{"compound": "ordered Ge0.25Si0.75O2", "space_group": "P2/m, No. 10", "method": "PBE0", "computed band gap [eV]": 6.17}
{"compound": "InGa2Al2As5", "space_group": "Cm, No. 8", "method": "LDA", "computed band gap [eV]": 0.79}
{"compound": "Na4MgAu", "space_group": "I422, No. 97", "method": "MS2", "computed band gap [eV]": 0.00}
{"compound": "half-Heusler ScAuSn", "space_group": "F-43m, No. 216", "method": "HSE", "computed band gap [eV]": 0.32}